DFT results

LiCr2VO7 in P1
functional: r²SCAN+U
volume: 11.5 Å³ per atom

Tl5Cs2SbF10 in Cm
functional: r²SCAN+rVV10
volume: 22.0 Å³ per atom